Electrons in In3AsTeSe2 (Cm) was studied in HSE06 + spin-orbit coupling, where its thermoelectric power at 900 K and a carrier density of 1e+18 cm⁻³ equals -381 μV/K, its thermoelectric power at 900 K and a carrier density of 1e+19 cm⁻³ equals -198 μV/K and its thermoelectric power at 900 K and a carrier density of 1e+20 cm⁻³ equals -92 μV/K.
Within HSE06 + spin-orbit coupling, conduction-band electrons in columbite titanium dioxide is found to have a thermoelectric power at 900 K and a carrier density of 1e+18 cm⁻³ of -899 μV/K, a thermoelectric power at 900 K and a carrier density of 1e+19 cm⁻³ of -701 μV/K, a thermoelectric power at 900 K and a carrier density of 1e+20 cm⁻³ of -503 μV/K and a thermoelectric power at 900 K and a carrier density of 1e+21 cm⁻³ of -306 μV/K.
P-type carriers in post-aragonite strontium carbonate (Pmmn, no. 59) was studied in HSE06 + spin-orbit coupling, where its thermoelectric power at 900 K and a carrier density of 1e+18 cm⁻³ equals 775 μV/K, its thermoelectric power at 900 K and a carrier density of 1e+19 cm⁻³ equals 576 μV/K, its thermoelectric power at 900 K and a carrier density of 1e+20 cm⁻³ equals 379 μV/K and its thermoelectric power at 900 K and a carrier density of 1e+21 cm⁻³ equals 191 μV/K.
Within r²SCAN + spin-orbit coupling, conduction-band electrons in ordered BaZr₀.₅Ti₀.₅S₃ (R-3m, no. 166) (remark: The undoped crystal's own electrons and holes change the coefficient by 10 μV/K or more up to 10¹⁸ per cm³ at 300 K, up to 10¹⁹ at 600 K and up to 10²⁰ at 900 K, and the second set's often at heavier doping and lower temperature too. Those values hang on the gap, and on giving electrons and holes the same relaxation time. r2SCAN usually makes a gap too narrow. HSE06 gives these bands a gap of 0.64 eV) is found to have a thermoelectric power at 900 K and a carrier density of 1e+18 cm⁻³ of -61 μV/K, a thermoelectric power at 900 K and a carrier density of 1e+19 cm⁻³ of -96 μV/K, a thermoelectric power at 900 K and a carrier density of 1e+20 cm⁻³ of -160 μV/K and a thermoelectric power at 900 K and a carrier density of 1e+21 cm⁻³ of -90 μV/K.
Within r²SCAN + spin-orbit coupling, holes in LaScTeO6 (P-31c) is found to have a thermoelectric power at 900 K and a carrier density of 1e+18 cm⁻³ of 847 μV/K, a thermoelectric power at 900 K and a carrier density of 1e+19 cm⁻³ of 649 μV/K, a thermoelectric power at 900 K and a carrier density of 1e+20 cm⁻³ of 451 μV/K and a thermoelectric power at 900 K and a carrier density of 1e+21 cm⁻³ of 255 μV/K.
Within r²SCAN + spin-orbit coupling, p-type carriers in B2 barium telluride (remark: The undoped crystal's own electrons and holes change the coefficient by 10 μV/K or more up to 10¹⁸ per cm³ at 900 K, and the second set's often at heavier doping and lower temperature too. Those values hang on the gap, and on giving electrons and holes the same relaxation time. r2SCAN usually makes a gap too narrow. HSE06 gives these bands a gap of 1.42 eV) is found to have a thermoelectric power at 900 K and a carrier density of 1e+18 cm⁻³ of 660 μV/K, a thermoelectric power at 900 K and a carrier density of 1e+19 cm⁻³ of 478 μV/K, a thermoelectric power at 900 K and a carrier density of 1e+20 cm⁻³ of 287 μV/K and a thermoelectric power at 900 K and a carrier density of 1e+21 cm⁻³ of 133 μV/K.
Within HSE06, p-type carriers in SmCuP₂ (I4/mmm, no. 139) is found to have a thermoelectric power at 900 K and a carrier density of 1e+18 cm⁻³ of -7 μV/K, a thermoelectric power at 900 K and a carrier density of 1e+19 cm⁻³ of -7 μV/K, a thermoelectric power at 900 K and a carrier density of 1e+20 cm⁻³ of -8 μV/K and a thermoelectric power at 900 K and a carrier density of 1e+21 cm⁻³ of -19 μV/K.
Within HSE06, electrons in Ca3Ge2As4 (P21/c) is found to have a thermoelectric power at 900 K and a carrier density of 1e+18 cm⁻³ of -661 μV/K, a thermoelectric power at 900 K and a carrier density of 1e+19 cm⁻³ of -466 μV/K, a thermoelectric power at 900 K and a carrier density of 1e+20 cm⁻³ of -270 μV/K and a thermoelectric power at 900 K and a carrier density of 1e+21 cm⁻³ of -86 μV/K.
Within r²SCAN + spin-orbit coupling, electrons in Sr4OF6 (P42/nmc) is found to have a thermoelectric power at 900 K and a carrier density of 1e+18 cm⁻³ of -561 μV/K, a thermoelectric power at 900 K and a carrier density of 1e+19 cm⁻³ of -364 μV/K and a thermoelectric power at 900 K and a carrier density of 1e+20 cm⁻³ of -178 μV/K.
Electrons in LaBi (Fm-3m) was studied in HSE06 + spin-orbit coupling, where its thermoelectric power at 900 K and a carrier density of 1e+18 cm⁻³ equals -21 μV/K, its thermoelectric power at 900 K and a carrier density of 1e+19 cm⁻³ equals -22 μV/K, its thermoelectric power at 900 K and a carrier density of 1e+20 cm⁻³ equals -25 μV/K and its thermoelectric power at 900 K and a carrier density of 1e+21 cm⁻³ equals -34 μV/K.
Conduction-band electrons in ordered AgTe₀.₅SeS₀.₅ (Cc, no. 9) was studied in r²SCAN + spin-orbit coupling (remark: The undoped crystal's own electrons and holes change the coefficient by 10 μV/K or more up to 10¹⁹ per cm³ at 900 K, and the second set's often at heavier doping and lower temperature too. Those values hang on the gap, and on giving electrons and holes the same relaxation time. r2SCAN usually makes a gap too narrow. HSE06 gives these bands a gap of 1.24 eV), where its thermoelectric power at 900 K and a carrier density of 1e+18 cm⁻³ equals -122 μV/K, its thermoelectric power at 900 K and a carrier density of 1e+19 cm⁻³ equals -432 μV/K, its thermoelectric power at 900 K and a carrier density of 1e+20 cm⁻³ equals -292 μV/K and its thermoelectric power at 900 K and a carrier density of 1e+21 cm⁻³ equals -122 μV/K.
Within HSE06 + spin-orbit coupling, p-type carriers in BaLaAuSeS₂ (Cmcm, no. 63) is found to have a thermoelectric power at 900 K and a carrier density of 1e+18 cm⁻³ of 705 μV/K, a thermoelectric power at 900 K and a carrier density of 1e+19 cm⁻³ of 507 μV/K, a thermoelectric power at 900 K and a carrier density of 1e+20 cm⁻³ of 313 μV/K and a thermoelectric power at 900 K and a carrier density of 1e+21 cm⁻³ of 137 μV/K.
Within HSE06 + spin-orbit coupling, holes in MgSnF6 (R-3) (remark: The holes are so heavy that they may hop rather than move in bands, which the calculation assumes) is found to have a thermoelectric power at 900 K and a carrier density of 1e+18 cm⁻³ of 938 μV/K, a thermoelectric power at 900 K and a carrier density of 1e+19 cm⁻³ of 740 μV/K, a thermoelectric power at 900 K and a carrier density of 1e+20 cm⁻³ of 541 μV/K and a thermoelectric power at 900 K and a carrier density of 1e+21 cm⁻³ of 343 μV/K.
Within r²SCAN + spin-orbit coupling, electrons in La2Ti3O9 (P-1) is found to have a thermoelectric power at 900 K and a carrier density of 1e+18 cm⁻³ of -734 μV/K, a thermoelectric power at 900 K and a carrier density of 1e+19 cm⁻³ of -536 μV/K, a thermoelectric power at 900 K and a carrier density of 1e+20 cm⁻³ of -336 μV/K and a thermoelectric power at 900 K and a carrier density of 1e+21 cm⁻³ of -130 μV/K.
P-type carriers in layered lithium trititanate was studied in r²SCAN + spin-orbit coupling (remark: The holes are so heavy that they may hop rather than move in bands, which the calculation assumes), where its thermoelectric power at 900 K and a carrier density of 1e+18 cm⁻³ equals 868 μV/K, its thermoelectric power at 900 K and a carrier density of 1e+19 cm⁻³ equals 670 μV/K, its thermoelectric power at 900 K and a carrier density of 1e+20 cm⁻³ equals 472 μV/K and its thermoelectric power at 900 K and a carrier density of 1e+21 cm⁻³ equals 274 μV/K.
P-type carriers in AgPb₂Br₅ (C2/c, no. 15) was studied in HSE06 + spin-orbit coupling, where its thermoelectric power at 900 K and a carrier density of 1e+18 cm⁻³ equals 652 μV/K, its thermoelectric power at 900 K and a carrier density of 1e+19 cm⁻³ equals 454 μV/K, its thermoelectric power at 900 K and a carrier density of 1e+20 cm⁻³ equals 257 μV/K and its thermoelectric power at 900 K and a carrier density of 1e+21 cm⁻³ equals 80 μV/K.